{"formula": "cubic Laves phase ZrW2", "xc": "DFT (PBE)", "bulk modulus K [GPa]": 213}
{"formula": "Cs4Mn3V4O15", "sg": "C2/m", "xc": "DFT (r2SCAN)", "heat of formation [eV per atom]": -2.41}